Computed values

At the r²SCAN+rVV10 level, amorphous Si59K21Al10B10 oxide (remark: a learned potential made the glass) shows an average bond distance of 2.052 Å and a per-atom formation energy of -2.88 eV atom⁻¹.
At the r²SCAN+rVV10 level, amorphous Si50K29B21 oxide (remark: a learned potential made the glass) shows an average bond distance of 2.114 Å and a per-atom formation energy of -2.73 eV atom⁻¹.